DFT results

Task: estimate the harmonic transition-state theory on optB88-vdW//rev-vdW-DF2 result for the reaction Nb(CH3)3Cl* → Nb(CH3)2Cl* + CH3* on Si-terminated NbSi2(10-12) (remark: the same calculation in rev-vdW-DF2 missed its lab check on barriers; the surface itself rearranges; the path may rise further; the barrier may be too low, as DFT didn't follow the whole path; only an estimate, as no saddle converged).
Answer: log10(k_rev/s⁻¹) at 300 °C, per site at unit coverages -0.6

Task: estimate the HSE06 on r2SCAN geometries result for an O atom (neighbours Zn at 1.93 Å (which has 4 O), Ga at 1.94 Å (3 O), In at 2.23 Å (5 O), In at 2.27 Å (6 O); 3.09 Å from the defect) at an O vacancy holding one H (charge 0; as H on metal; the missing O was bonded to 2 Ga and 1 Zn; nearest metals Ga at 1.8 Å, Ga at 2.0 Å, Zn at 2.3 Å, In at 3.4 Å and In at 3.9 Å) in low-density amorphous structure of InGaZnO4 at 5.24 grams per cubic centimetre (remark: a learned potential made the glass; it may ionize in a larger cell; this form is never the stable one in HSE06).
Answer: l = 0 component of the spin population in the atom's PAW augmentation sphere 0.005 electrons and atomic p spin population (PAW sphere) 0.031 electrons

Q: What does PBEsol ΔSCF on r2SCAN+rVV10 geometries give for a Si atom (in C3H9Si; bonded to 3 C, and to Ru of the surface) of the adsorbed product of the step SiMe3(NMe2) → SiMe3* + NMe2* on bare Ru(0001) (coverage 0.99 per nm²) (remark: its lab check passed, but had no case like this; the product may have lower forms)?
A: The Si 2p3/2 core-level binding energy relative to E_F (calibrated against one experimental peak) is 99.10 eV.

Q: What does r2SCAN-D4//ωB97X-D3(BJ) give for the gas-phase abstraction Ir(MeCp)(chd) + O → Ir(cyclo[C(CH2)CHCHCHCH])(chd) + OH (chd: 1,3-cyclohexadiene) (remark: the same calculation in ωB97M-V missed its lab check on activation energies; a lower saddle may exist)?
A: The activation enthalpy ΔH‡ at 298 K for the triplet pathway from isolated reactants is -45.9 kJ/mol.

Q: What does optB88-vdW//r2SCAN+rVV10 give for the reaction HfCl4 → HfCl3* + Cl* at a full inhibitor layer of 1,2,4-triazole (bound by triazole → C2H2N3* + ½ H2; 5.4 per nm²) on bare Cu(111) (1.48 nm² cell) (remark: not checked against measurements; from a constrained structure, not a true saddle; the inhibitors move aside, over an unknown barrier)?
A: The ΔE‡ relative to the separated reactants is -1.28 eV, the barrier height measured from the adsorbed state is 0.43 eV and the ΔE_TS = E_TS(with inhibitor) − E_TS(without inhibitor), best site on each surface is -0.57 eV.

Q: What does r2SCAN give for an O atom (bonded to 1 Ga and 3 Zn; 3.53 Å from the defect) at an O vacancy (charge +2; the missing O was bonded to 1 In, 2 Ga and 1 Zn; nearest metals Ga at 2.4 Å, Zn at 2.5 Å, In at 2.5 Å, Ga at 2.8 Å and Ga at 3.6 Å) in a-InGaZnO (In:Ga:Zn = 1:2:1) (remark: such values missed their lab check; a learned potential made the glass)?
A: The C_Q (e²qQ/h) of ¹⁷O is -3.06 MHz and the quadrupole asymmetry parameter η is 0.12.

Q: What does HSE06 give for oxygen-site fluorine complexed with a gallium vacancy in β-Ga2O3 (most stable configuration of each charge state) (remark: the supercell may bias an open shell's anisotropy; not checked against measurements)?
A: The change in formation energy per unit tensile biaxial strain in the (001) plane for charge state -1 with the Fermi level at the valence band maximum is 160 meV/% and the strain derivative of the defect formation energy under uniaxial tension along [100], charge state -1, Fermi level at the VBM is 0 meV/%.

Q: What does rev-vdW-DF2 give for cyclo[C(CH2CH3)CH2CH2CH2CH] adsorbed on Mo(110) (remark: this method missed its lab check)?
A: The ΔE_ads (negative for stable adsorption) is -1.71 eV and the E_f (vs. CH4(g), H2(g)) is 4.18 eV.